When lithium tetrathiophosphate (I4̄2m, #121) (external pressure of 5 GPa) is calculated with HSE06@PBE, the calculated energy band gap is 3.65 eV.

When Sr3Hf2SnO9 (P4/mmm) (+3.6% shear strain between [110] and [001]) is calculated with DFT-r2SCAN, the calculated energy band gap is 3.33 eV.

We ran PBE+D3(BJ) on Tl (P63/mmc) and found that its calculated energy band gap is 0.00 eV. As measured, it has a band gap of 0 eV (a metal, no gap).

We ran DFT-r2SCAN on ψ-Au₃In₂ (biaxially strained by +2% in the (0001) plane) and found that its calculated energy band gap is 0.00 eV.

We ran DFT (LDA) on rock-salt cadmium(II) selenide (initially in the B1 phase) and found that its calculated energy band gap is 0.00 eV. In the lab, CdSe (phase not stated) shows a band gap of 1.7 eV (bulk macrocrystals).

We ran DFT (LDA) on HfSe₄Sn (P3̄m1, #164) (biaxially strained by -0.8% in the (0001) plane) (remark: doubtful: the gap is so narrow that the bands may be crossed or inverted) and found that its calculated energy band gap is 0.13 eV.

We ran DFT-PBE on O₉Pb₃Ti₂Zr (P4mm, #99) (biaxially strained by +1% in the (001) plane) and found that its calculated energy band gap is 1.64 eV.

We ran LAK on C₂NbTa (P6̄, #174) (biaxially strained by -3% in the (101̄0) plane) and found that its calculated energy band gap is 0.00 eV.